DFT results

We ran transition-state theory on rev-vdW-DF2//r²SCAN+rVV10 on tetrakis(ethylmethylamido)hafnium adsorbed on a full inhibitor layer of butanal (bound by butanal → C4H7O* + ½ H2; 3.8 per nm²), less one molecule per cell, on bare Ru(0001) (1.57 nm² cell, gas at 10 Pa) (remark: not checked against measurements; with estimated vibrations) and found that its log₁₀ of the equilibrium fractional surface coverage of the undissociated molecule at 250 °C, reactions excluded is -8.2.
We ran rev-vdW-DF2//r²SCAN+rVV10 on bis(ethylcyclopentadienyl)ruthenium adsorbed on a full inhibitor layer of bis(dimethylamino)dimethylsilane (bound by SiMe2(NMe2)2 + 2 H* → SiC4H13N* + C2H7N; 2.0 per nm²) on a-WO₃ with 4.1 OH/nm² (W native oxide model) (1.46 nm² supercell) (remark: not checked against measurements; one patch of a glass that a learned potential made) and found that its adsorption energy of the intact molecule, negative when bound is -0.70 eV.